Crystal, Space group, Functional, Remark, Maximum local magnetic moment [μ_B], Volume magnetization μ_0M [T], Energy by which FM order is favored over the best competing order [meV per magnetic atom], lab value
Cr2MgO4, Fd-3m, r2SCAN+U, -, 2.44, 0.00, -26, "ordered moment = 2.63 μB (for Cr, 4.2 K)"
RbCeTe2, R-3m, GGA-PBEsol, the magnetic order is undecided, 0.99, 0.08, 0.0, -
F5FeK2, Pnma, r2SCAN+U, -, 4.02, 0.00, -36, "F5FeK2 (Pna21): ordered moment = 3 μB (for Fe, extrapolated to 0 K)"
O6Ti2V, P4_2/mnm, r2SCAN+U+rVV10, -, 0.80, 0.00, -2, -